r2SCAN meta-GGA run on Sc3Ga2 in P-3m1 finished: G = 15 GPa, Young's modulus = 43 GPa
r2SCAN+U run on Cu4O3(O2) in C2/c finished: G = 41 GPa, Young's modulus = 110 GPa
r2SCAN meta-GGA run on Th2OsS in Cmcm finished: G = 37 GPa, Young's modulus = 101 GPa
r2SCAN+U run on TaWO5 in P21/m finished: G = 55 GPa, Young's modulus = 150 GPa
r2SCAN meta-GGA run on CaF2 in P42/mnm finished: G = 23 GPa, Young's modulus = 62 GPa [measured: CaF2 (Fm-3m): Young's modulus 114 GPa (single crystal); CaF2 (fluorite, Fm-3m): shear modulus 42.4 GPa (298 K)]
r2SCAN meta-GGA run on MnHf3N3 in P4/nmm finished: G = 148 GPa, Young's modulus = 366 GPa
r2SCAN meta-GGA run on Na2Ga2Te3 in C2/m finished: G = 16 GPa, Young's modulus = 38 GPa
r2SCAN meta-GGA run on NbBO4 in I41/amd finished: G = 158 GPa, Young's modulus = 399 GPa
r2SCAN meta-GGA run on Ca2La6YNi3N9 in C2/m finished: G = 57 GPa, Young's modulus = 148 GPa
r2SCAN meta-GGA run on γ′-Fe3PdN finished: G = 51 GPa, Young's modulus = 141 GPa
r2SCAN meta-GGA run on ScAsO4 in P2/c finished: G = 92 GPa, Young's modulus = 238 GPa
r2SCAN meta-GGA run on TiMnSb in P4/nmm finished: G = 42 GPa, Young's modulus = 109 GPa
r2SCAN meta-GGA run on Co4Ni in P213 finished: G = 84 GPa, Young's modulus = 223 GPa
r2SCAN meta-GGA run on PdVSe4 in P63/mmc finished: G = 17 GPa, Young's modulus = 45 GPa
r2SCAN meta-GGA run on Ta2NbO8 in P-1 finished: G = 65 GPa, Young's modulus = 176 GPa
r2SCAN+U run on Be4Al5V3O16 in Pmn21 finished: G = 142 GPa, Young's modulus = 352 GPa
r2SCAN meta-GGA run on Fe2OsAl in P42/mmc finished: G = 89 GPa, Young's modulus = 235 GPa
r2SCAN+rVV10 run on HoOBr in Pmmn finished: G = 17 GPa, Young's modulus = 43 GPa
r2SCAN meta-GGA run on Sb2B3N3Te3 in P321 finished: G = 26 GPa, Young's modulus = 65 GPa
r2SCAN+rVV10 run on Fe3InO6 in P-3m1 finished: G = 70 GPa, Young's modulus = 187 GPa
r2SCAN meta-GGA run on Mn4OsIr2Ga in P4/mmm finished: G = 103 GPa, Young's modulus = 261 GPa
r2SCAN meta-GGA run on BeB2O4 in I4cm finished: G = 33 GPa, Young's modulus = 85 GPa
r2SCAN+rVV10 run on ordered SrMg1.5Hg0.5Bi2 in C2/m finished: G = 22 GPa, Young's modulus = 56 GPa
r2SCAN meta-GGA run on Ta3Mn2GaN in Fd-3m finished: G = 134 GPa, Young's modulus = 326 GPa
r2SCAN+D4 run on CuCrF8 in I4/m finished: G = 13 GPa, Young's modulus = 31 GPa
r2SCAN meta-GGA run on LiPdH3 in Pm-3m finished: G = 42 GPa, Young's modulus = 109 GPa
r2SCAN meta-GGA run on ZnScMoS4 in Imma finished: G = 35 GPa, Young's modulus = 92 GPa
r2SCAN+U run on La4Ti2ReO12 in R-3 finished: G = 70 GPa, Young's modulus = 184 GPa
r2SCAN+rVV10 run on YRhO3 in Pnma finished: G = 79 GPa, Young's modulus = 211 GPa
r2SCAN meta-GGA run on Ti5Fe2SiC5 in P4/mmm finished: G = 153 GPa, Young's modulus = 374 GPa
r2SCAN meta-GGA run on Hf3Fe2CuSn3 in P-62m finished: G = 66 GPa, Young's modulus = 169 GPa
r2SCAN meta-GGA run on BaLa2Se4 in I-42d finished: G = 29 GPa, Young's modulus = 73 GPa